Within r2SCAN+rVV10, a slab model of the orthorhombic Pca21 ZrO2 (001) surface (free-standing, 4 cation layers) (polarization along c, 1 F⁻ adsorbed on the positive surface and 1 O replaced by F on the negative surface per 27 Å² cell) (remark: not checked against measurements) is found to have a surface stress component parallel to the 5.06 Å lattice vector (positive = tensile) of 1.68 N/m, a surface stress ⊥ 5.06 Å cell edge (+ tensile, − compressive) of -0.52 N/m and an absolute off-diagonal component of the surface stress tensor, with one axis along the 5.06 Å cell edge of 2.30 N/m.
lone zinc atom on a free-standing one-layer 1T-SnS2 membrane with two S vacancies, one in each face and as near each other as possible (adsorption site, 46-atom periodic sheet) was studied in HSE06+rVV10 on r2SCAN+rVV10 geometries, where its highest occupied molecular orbital (HOMO) energy with respect to the vacuum on the atom's side of the sheet equals -6.21 eV and its LUMO energy referenced to vacuum at the atom-bearing face equals -4.79 eV.
The reaction [CHO2]* + Ru(tmm)(CO)3 → [CHO2]Ru(tmm)(CO)2* + CO (Ru(tmm)(CO)3 = tricarbonyl(trimethylenemethane)ruthenium) at a full inhibitor layer of HCOOH (bound by HCOOH → CHO2* + ½ H2; 7.6 per nm²) on pristine Ru(0001) (1.57 nm² slab cell, gas phase at 10 Pa) was studied in transition-state theory on rev-vdW-DF2//r2SCAN+rVV10 (remark: not checked against measurements; an unconfirmed saddle; with estimated vibrations), where its base-10 logarithm of the per-site net rate in s⁻¹ at 150 °C, assuming no competing reactions equals -23.4, its base-10 logarithm of the per-site net rate in s⁻¹ at 250 °C, assuming no competing reactions equals -19.2 and its base-10 logarithm of the per-site net rate in s⁻¹ at 350 °C, assuming no competing reactions equals -16.3.
a self-standing TiO2(100) film of 2 cationic layers derived from the bulk brookite structure (Miller indices referred to a 9.2 × 5.4 × 5.1 Å cell, clean surface) was studied in r2SCAN on r2SCAN+rVV10 geometries (remark: not checked against measurements; the film left that phase as it relaxed, and what it became depends on the search), where its surface excess energy per unit area relative to the parent crystal, averaged over both sides equals 0.805 J/m2 and its unsigned vacuum potential jump ΔV_vac between opposite faces equals 0.00 eV.
Within ωB97M-V//ωB97X-D3(BJ), the gas-phase dissociation InCl(OtBu)⁻ → In(OtBu)⁻ + Cl (remark: not checked against measurements) is found to have a dissociation energy (T = 0 K) of 4.92 eV.
An oxygen divacancy (VO–VO) in tetragonal GeO2 (charge +2, atom: Ge with 4 O at 1.86 to 1.90 Å, 1.9 Å from the defect) was studied in r2SCAN ΔSCF (remark: such values missed their lab check), where its Ge 2p BE shift vs. pristine crystal equals 0.37 eV, its Ge 2p initial-state CLS vs. defect-free bulk equals 0.95 eV and its ΔEB(Ge 2p) due to final-state effects (vs. the pristine host) equals -0.58 eV.
The reaction O-H* + Ru(cymene)(chd) → O-Ru(cymene)(chd·H)* (Ru(cymene)(chd) = (1,3-cyclohexadiene)(p-cymene)ruthenium) on amorphous Al2O3 with 7.2 OH/nm² (1.11 nm² slab cell, gas phase at 10 Pa) was studied in transition-state theory on HSE06-D3(BJ)//r2SCAN+rVV10 (remark: r2SCAN+rVV10 missed its lab check on sticking probabilities; a lower path may exist; crowded by its periodic images; includes a surface proton's move; one patch of a glass that a learned potential made; the saddle may be that of another motion; the slab has a lower form), where its Arrhenius activation energy of the reaction from the adsorbed state at 250 °C equals 1.11 eV, its base-10 logarithm of the unimolecular rate constant from the adsorbed state in s⁻¹ at 250 °C equals 0.8 and its log10 of forward reaction events per site per second at 250 °C, disregarding the reverse reaction equals -1.1.
the reaction Cu(dmap)* → Cu* + dmap* on Cu(111) (dmap: 1-dimethylamino-2-propoxide) was studied in rev-vdW-DF2 (remark: this method missed its lab check), where its activation energy from the adsorbed reactant equals 0.60 eV.